dizirconium silicide (Zr2Si) [No. 140] by BEEF-vdW -> average DOS within approximately ±0.4 eV of the Fermi level 0.612 states/eV per atom
Hf6PtAl2 [P-62m], neutral H interstitial, 27-atom cell by LDA -> average DOS within approximately ±0.4 eV of the Fermi level 0.806 states/eV per atom
Ti4AuC2As [No. 187], neutral antisite arsenic on the gold sublattice, supercell of 32 atoms by r2SCAN -> average DOS within approximately ±0.4 eV of the Fermi level 0.601 states/eV per atom
HfFePtAl [No. 216], indium substituting for aluminum, 1 out of 8 by PBEsol -> average DOS within approximately ±0.4 eV of the Fermi level 0.523 states/eV per atom, spin polarisation in the vicinity of the Fermi level 35.39 %, total magnetic moment per cell 7.96 μB, maximum local spin moment 1.183 μB
LaPdCuSn2 [No. 67], platinum substituting for palladium, 1 out of 6 by PBEsol -> average DOS within approximately ±0.4 eV of the Fermi level 0.445 states/eV per atom
La2AgCu4Ge3 [No. 115] by HSE06 -> average DOS within approximately ±0.4 eV of the Fermi level 0.301 states/eV per atom
VFeCoGa [No. 216], neutral gallium vacancy, supercell of 32 atoms by r2SCAN (remark: doubtful) -> average DOS within approximately ±0.4 eV of the Fermi level 0.685 states/eV per atom, spin polarisation in the vicinity of the Fermi level 4.50 %, total magnetic moment per cell 12 μB, maximum local spin moment 2.266 μB
Hf6InSb [No. 200] by HSE06 -> average DOS within approximately ±0.4 eV of the Fermi level 0.837 states/eV per atom
purple plague (AuAl2), tin substituting for aluminum, 1 out of 16 by PBEsol+D3 -> average DOS within approximately ±0.4 eV of the Fermi level 0.271 states/eV per atom
La3Cu2BiO8 [No. 99], cobalt substituting for copper (site 1 of 2), 1 out of 4 by r2SCAN -> average DOS within approximately ±0.4 eV of the Fermi level 0.125 states/eV per atom, maximum local spin moment 2.455 μB
Zr2AgS4 [Fd-3m], Cl substituting for S, 1 in 32 by r2SCAN-L -> average DOS within approximately ±0.4 eV of the Fermi level 0.432 states/eV per atom
SrCa2Zn2 [No. 139], nickel substituting for zinc, Ni doping level: 10% by PBEsol -> average DOS within approximately ±0.4 eV of the Fermi level 0.928 states/eV per atom
Zr4NbZn3 [No. 123], chromium substituting for niobium, 1 out of 4 by PBEsol -> average DOS within approximately ±0.4 eV of the Fermi level 0.833 states/eV per atom
Ba3SrPt3 [No. 148], neutral barium vacancy, supercell of 28 atoms by r2SCAN -> average DOS within approximately ±0.4 eV of the Fermi level 0.477 states/eV per atom
Sr2RhNi3Sb4 [No. 115] by BEEF-vdW -> average DOS within approximately ±0.4 eV of the Fermi level 0.627 states/eV per atom
SrInB2O6 [No. 148] by optPBE-vdW -> average DOS within approximately ±0.4 eV of the Fermi level 0.468 states/eV per atom
ε-FeSi-type nickel monosilicide, gallium substituting for silicon, Ga doping level: 6.25% by LAK -> average DOS within approximately ±0.4 eV of the Fermi level 0.304 states/eV per atom
La4NiPt3Sn2 [No. 8] by r2SCAN -> average DOS within approximately ±0.4 eV of the Fermi level 0.619 states/eV per atom, excess enthalpy over a mechanical mixture of Cmmm La2Ni2Sn and Cmmm La2Pt2Sn -8.879 meV/atom
chromium gallium carbide MAX phase, iron substituting for gallium, 1 out of 8 by MVS -> average DOS within approximately ±0.4 eV of the Fermi level 0.726 states/eV per atom, spin polarisation in the vicinity of the Fermi level 25.09 %, total magnetic moment per cell 14.93 μB, maximum local spin moment 3.102 μB
SrCaCu2O4 [No. 139] by LDA -> average DOS within approximately ±0.4 eV of the Fermi level 0.203 states/eV per atom
Mg4RhPd2Au [No. 166] by r2SCAN+SOC -> average DOS within approximately ±0.4 eV of the Fermi level 0.349 states/eV per atom
Sc9ZrIn2 [No. 123] by PBEsol+SOC -> average DOS within approximately ±0.4 eV of the Fermi level 1.347 states/eV per atom
Ca3ZnAl3Ge2 [P-62m] by LAK -> average DOS within approximately ±0.4 eV of the Fermi level 0.288 states/eV per atom
Y3PdAg2 [No. 123], gold substituting for palladium, 1 out of 4 by LDA -> average DOS within approximately ±0.4 eV of the Fermi level 0.785 states/eV per atom
MnFe2Ni2 [No. 166], gallium substituting for iron, 1 out of 14 by r2SCAN+rVV10 -> average DOS within approximately ±0.4 eV of the Fermi level 0.746 states/eV per atom, spin polarisation in the vicinity of the Fermi level -56.84 %, total magnetic moment per cell 73.44 μB, maximum local spin moment 3.675 μB
molybdenum mononitride (MoN) [No. 156], gallium substituting for molybdenum, 1 out of 18 by SG4 -> average DOS within approximately ±0.4 eV of the Fermi level 0.535 states/eV per atom
SrLaO4 [No. 12] by HSE06 (remark: doubtful: this method may have relaxed the cell to another structure than the given one) -> average DOS within approximately ±0.4 eV of the Fermi level 0.260 states/eV per atom
TaPt3Se8 [No. 164] by optB88-vdW -> average DOS within approximately ±0.4 eV of the Fermi level 0.255 states/eV per atom
CaLaSe2 [I41/amd], neutral Ca vacancy, 32-atom cell by PBEsol -> average DOS within approximately ±0.4 eV of the Fermi level 0.375 states/eV per atom
Zr4TaNbSi4 [No. 83] by r2SCAN -> average DOS within approximately ±0.4 eV of the Fermi level 0.444 states/eV per atom, G_Hill 113.3 GPa, E_VRH 275.6 GPa, excess enthalpy over a mechanical mixture of P4/mbm Zr2TaSi2 and P4/mbm Zr2NbSi2 -0.027 meV/atom, Poisson's ratio (Hill) 0.216, vL (polycrystal) 6.661 km/s
SrCaRh2Ge2 [No. 99], scandium substituting for calcium, 1 out of 4 by r2SCAN+D3(BJ)-ATM+SOC -> average DOS within approximately ±0.4 eV of the Fermi level 0.539 states/eV per atom
full-Heusler ScPd2Pb, bismuth substituting for lead, Bi doping level: 25% by HSE06 -> average DOS within approximately ±0.4 eV of the Fermi level 0.329 states/eV per atom